DFT results

r2SCAN+rVV10 gives Sc2SbTe (space group R-3m) a volumetric mass density of 5.59 g/cc, a cohesive energy of 4.68 eV/atom and a density of states at the Fermi level of 0.517 per eV per atom.
DFT-r2SCAN gives NbTiLiO5 (space group Pnma, No. 62) a volumetric mass density of 4.03 g/cc, an energy above the lowest-energy combination of other phases of 25 meV atom⁻¹ and a cohesive energy of 6.33 eV/atom.